Computed values

formula; symmetry; system; method; remark; result
rhombohedral ordered Sc0.4In0.4Al0.2N; R3m; -; PBEsol0; -; theoretical min. direct gap 4.284 eV
monoclinic ZrLi2KCsS4; P2; -; HSE06; -; cell volume per atom 28.4 Å^3/atom
cubic InAgNi; F-43m; -; PET-OMat-S (machine-learned potential); -; E_form 0.10 eV atom⁻¹
Ga2Al2PBi3; Amm2; -; optB86b-vdW; doubtful: it includes the strain energy of another functional's geometry; E_form -0.01 eV atom⁻¹
orthorhombic Rh2Ta; Cmmm; -1.6% (001) biaxial strain; PBEsol; without LO-TO splitting; maximum zone-center phonon frequency (no LO-TO splitting) 247 1/cm
MgSc2ZrN4; I-42m; -; PBEsol; -; theoretical min. direct gap 2.317 eV
tetragonal CuPd2Fe; P4/mmm; uniaxial strain ∥ [001]: +0.75%; r2SCAN; -; "DOS within ~0.2 eV of EF 0.567 states/eV per atom; average Fermi velocity 5.135 10⁵ m/s; spin polarization near the Fermi level -55.22 %; maximum atom-resolved spin moment 3.358 μ_B"
cubic La3CSn; Pm-3m; -; HSE06; -; DOS within ~0.2 eV of EF 0.398 states/eV per atom
cubic Ir2Li; Fd-3m; -; rMS-RPBEl; -; E_form 0.20 eV atom⁻¹
tetragonal Sn4NiPd; P4/mmm; -; r2SCAN; -; E_form -0.23 eV atom⁻¹
TiIr2In; I4/mmm; -; PBEsol; -; "lowest optical-branch frequency at the BZ center (negative for an imaginary mode) 124.0 1/cm; phonon resistivity ρph perpendicular to c at T = 300 K 35.11 μΩ cm; phonon-limited resistivity along the c axis at 300 K 4.530 μΩ cm; e-ph coupling constant 0.208; electron mean free path at 300 K 15.40 nm"
tetragonal NiK2Sr2O2Te2; I4/mmm; -; HISS; not the ground state; cell volume per atom 23.5 Å^3/atom